formula, symmetry, system, method, result
NaReN2, P-6m2, -, DFT-r2SCAN, formation energy -0.49 eV/atom
Al₂CaS₄, "Fddd, No. 70", -, "r2SCAN+U, at the ground state's structure", estimated depth of Ce³⁺'s 5d level below the conduction band 1.48 eV
FeMoP, "P4/nmm, No. 129", -, DFT-r2SCAN, net magnetic moment 0.03 μB/atom
Cs₂As₃, "Fddd, No. 70", -, DFT-HSE06, calculated band gap 1.29 eV
AcP, Fm-3m, (100) surface, r2SCAN+rVV10, surface energy 0.76 J/m2
Cu₂BaSi, "Pmmn, No. 59", -, DFT-r2SCAN, volume 21.1 Å³/atom
Li₂Ca(CO₃)₂·2H₂O(100), "P2₁/c, No. 14", -, "HSE06, as a correction to r2SCAN+rVV10", ionisation energy by HSE06 7.01 eV; electron affinity by HSE06 -0.13 eV
Ga2SiTe, P-4m2, -, DFT-PBEsol, calculated least direct gap 0.90 eV